First-principles data

Q: What does PBEsol+U give for cubic GdSn (Pm-3m) (lattice parameters set to LaSn values)?
A: The magnetization M is 3.8 μB per atom.

Q: What does HSE06 give for cubic La2Zr2O7 (Fd-3m) (+2.4% biaxial strain parallel to (111))?
A: The effective mass of electrons is 0.83 m_e.

Task: estimate the PBEsol result for orthorhombic CoRh2Se2S2 (Imma).
Answer: average volume per atom 17 Å3/atom

Q: What does PET-OMAD-S (machine-learned potential) give for tetragonal La2YScGa4 (P4/mmm)?
A: The ΔEf is -0.6 eV per atom.